With r²SCAN+D4, we obtain for aluminium (001) in No. 213 (slab thickness = 10.4 Å) a surface energy of 1.11 J/m2. As measured, Al (Fm-3m) has a mean surface energy of 0.98 J/m² (crystal-vapor).

With HISS, we obtain for the (11-20) surface of NiCuAl3 in R3m (6.9 Å film) (remark: doubtful: it includes the strain energy of another functional's geometry) a surface energy of 1.46 J/m2.

With r²SCAN+rVV10, we obtain for Tl2PtCl5Br (100) in No. 107 (slab thickness = 6.9 Å) a surface energy of 0.22 J/m2.

Calculations on the (100) surface of CaHf2Ir2 in I4/mmm (4.4 Å film) with PBEsol yield a surface energy of 1.59 J/m2.

With rMS-RPBEl, we obtain for Mg2Zn3S5 (100) in No. 44 (slab thickness = 7.7 Å) (remark: doubtful: it includes the strain energy of another functional's geometry) a surface energy of 0.40 J/m2.

Calculations on Ti2InN (11-20) in No. 166 (slab thickness = 7.7 Å) with PBEsol yield a surface energy of 1.95 J/m2.

With SevenNet-l3i5 (machine-learned potential), we obtain for CoCuSnBi (11-20) in No. 156 (slab thickness = 6.1 Å) a surface energy of 0.84 J/m2.

Calculations on MoCo5Pt6 (001) in No. 71 (slab thickness = 11.3 Å) with PET-OMat-S (machine-learned potential) yield a surface energy of 2.12 J/m2.